K3Bi3USe8 (R-3m)
functional: HSE
calculated Eg^dir: 2.23 eV

Na3AuTe2 (R-3c)
functional: HSE
calculated Eg^dir: 3.10 eV
calculated fundamental gap including spin–orbit effects: 2.66 eV
calculated Eg^dir (with SOC): 2.95 eV

TiP4O12 (C2/c)
functional: HSE
calculated Eg^dir: 3.72 eV
calculated fundamental gap including spin–orbit effects: 3.66 eV

Ba2RhN2 (I4/mmm)
functional: HSE
calculated Eg^dir: 0.78 eV

C16H14S4 (P21/c)
functional: HSE
calculated Eg^dir: 2.90 eV
calculated fundamental gap including spin–orbit effects: 2.86 eV

K2Cr2USe6 (C2/m)
functional: r2SCAN+rVV10
calculated Eg^dir: 0.36 eV
calculated fundamental gap including spin–orbit effects: 0.28 eV

BaLaMnH6 (F-43m)
functional: HSE
calculated Eg^dir: 2.06 eV
calculated fundamental gap including spin–orbit effects: 1.70 eV

SiH2Cl6 (C2/c)
functional: HSE
calculated Eg^dir: 7.06 eV
calculated fundamental gap including spin–orbit effects: 7.01 eV

RbMnF4 (P2_1/c)
functional: HSE
calculated Eg^dir: 3.78 eV

CeAsO3 (P2_1/c)
functional: HSE
calculated Eg^dir: 3.84 eV

CoFe3(PO4)4 (Pm)
functional: HSE
calculated Eg^dir: 2.81 eV

CuCd2V2O8 (P-1)
functional: r²SCAN
calculated Eg^dir: 1.60 eV

ZnScCrS4 (Imma)
functional: HSE
calculated Eg^dir: 2.03 eV

Ag2PtF6 (R-3)
functional: HSE
calculated Eg^dir: 4.24 eV
calculated fundamental gap including spin–orbit effects: 4.20 eV
calculated Eg^dir (with SOC): 4.25 eV

SrMnOSe (P2_1/m)
functional: HSE
calculated Eg^dir: 2.97 eV

BaYCuTeS2 (Cmcm)
functional: HSE
calculated Eg^dir: 1.49 eV
calculated fundamental gap including spin–orbit effects: 1.33 eV
calculated Eg^dir (with SOC): 1.41 eV